Computed values

According to TPSS, TiRu (P4/mmm) has a near-Fermi-level density of states (DOS, window half-width ≈ 0.4 eV) of 0.289 states/eV per atom.
According to HSE06, tetragonal HgMg2O3 (P4/nmm) has a near-Fermi-level density of states (DOS, window half-width ≈ 0.4 eV) of 0.038 states/eV per atom.